Computed values

According to r2SCAN meta-GGA, tetragonal InBi₂O₆ [P4₂/mnm] (element: O) has an average O 1s screening shift of 0.02 eV.
According to r2SCAN meta-GGA, orthorhombic Fe₂Pb₂Si₂O₉ [Pbcn] (element: O) has an average O 1s screening shift of 1.57 eV.